* Co2Ga2La (Fmmm): r2SCAN magnetic moment 0.00 μ_B/atom
* FeIrRhW (I-4m2): r2SCAN W magnetic moment -0.22 μ_B, Fe magnetic moment 2.93 μ_B, Rh magnetic moment 0.11 μ_B, Ir magnetic moment 0.14 μ_B